First-principles data

We ran r2SCAN+rVV10 on RuO4 adsorbed on a full inhibitor layer of butanoic acid (bound by nPrCOOH → C4H7O2* + ½ H2; 6.3 per nm²) on bare (0001) face of ruthenium (supercell area of 1.57 nm²) (remark: it binds more strongly between the inhibitors; the adsorbed precursor is ionized, so this holds only at about one per cell) and found that its shortest distance from the molecule's O to an inhibitor's H is 2.33 angstrom, its z(Ru, precursor) − z(top heavy atom, undisturbed layer) is 2.3 angstrom and its Bader charge of the adsorbate is -0.50 e.

We ran transition-state theory on optB88-vdW//r2SCAN+rVV10 on the reaction C5H9O2* + H2 → tBuCOOH + H* at a full inhibitor layer of pivalic acid (bound by tBuCOOH → C5H9O2* + ½ H2; 3.9 per nm²) on bare TiN(100) (1.78 nm² cell, gas at 10 Pa) (remark: r2SCAN+rVV10 missed its lab check on layers' densities and losses; a higher saddle may lie on the way; the loss may only thin the layer; the reference surface relaxed to a lower form) and found that its log10(r_net / s⁻¹) per site at 150 °C, competing reactions neglected is -19.5, its log10(r_net / s⁻¹) per site at 250 °C, competing reactions neglected is -15.2, its log10(r_net / s⁻¹) per site at 350 °C, competing reactions neglected is -12.3 and its log10(r_net / s⁻¹) per site at 450 °C, competing reactions neglected is -10.2.